DFT results

At the PET-MAD-S 1.6+D3(BJ) (machine-learned potential) level, CuGaW$_2$O$_8$ (P2, #3) (under biaxial strain of -3% in the (001) plane) shows a strain energy E$_s$ of 15.88 meV/atom and a mean in-plane stress (negative in compression) of -8.539 GPa. At the EAM (force field) level, CoPd$_2$Ni$_3$ (Amm2, #38) (under biaxial strain of -3.6% in the (001) plane, other dimensions fixed) shows a strain energy E$_s$ of 38.85 meV/atom and a mean in-plane stress (negative in compression) of -15.74 GPa.